DFT results

Compound & System & Functional & Remark & Isotropic hyperfine coupling constant of ¹⁷⁷Hf [MHz] & ¹⁷⁷Hf dipolar HFC A$_{dip}$ (A∥ = A$_{iso}$ + 2A_dip) [MHz] \\
\hline
monoclinic hafnia & W-S pair (WHf–SO), charge +1, spin 1/2, on the O site with 4 Hf at a mean 2.20 Å, about C1 symmetry, nucleus: Hf with 6 O at 2.00 to 2.36 Å and 1 S at 2.48 Å, 3.77 Å from the atom with the most spin & DD-PBE0 on HSE06 geometries & hardly checked against measurements for such a metal; the isotropic part lacks core polarization & 17.1 & 0.98 \\